Computed values

Q: What does r2SCAN give for the (20-21) surface plane of NbTa3C4 (P-6m2)?
A: The surface energy is 2.62 J/m2.

Task: estimate the r2SCAN result for the (21-34) surface plane of NaKCl2 (R-3m).
Answer: surface energy 0.25 J/m2

Task: estimate the r2SCAN+rVV10 result for the (211) surface plane of Nb2MgO6 (P42/mnm).
Answer: surface energy 1.40 J/m2

Task: estimate the r2SCAN result for the (100) surface plane of CrBi17Y6O36 (P1).
Answer: surface energy 0.57 J/m2

Task: estimate the r2SCAN result for the (02-21) surface plane of HfMgO3 (R3c).
Answer: surface energy 1.99 J/m2

Q: What does r2SCAN+rVV10 give for the (0001) surface plane of HfPbO3 (R-3)?
A: The surface energy is 0.17 J/m2.

Q: What does r2SCAN give for the (20-1) surface plane of Bi2O6S (C2/c)?
A: The surface energy is 0.48 J/m2.

Task: estimate the r2SCAN+rVV10 result for the (031) surface plane of Ni3B (Pnma) (spin-restricted).
Answer: surface energy 2.85 J/m2

Q: What does r2SCAN give for the (101) surface plane of NiHoGe3 (Cmmm) (spin-restricted)?
A: The surface energy is 1.24 J/m2.

Task: estimate the r2SCAN result for the (10-13) surface plane of Zn4Ni3Li2 (P-3m1) (spin-restricted).
Answer: surface energy 1.28 J/m2

Q: What does r2SCAN give for the (110) surface plane of AuSc3N (Pm-3m)?
A: The surface energy is 1.57 J/m2.

Q: What does r2SCAN+rVV10 give for the (110) surface plane of Zn2CdMgTe4 (I-4)?
A: The surface energy is 0.43 J/m2.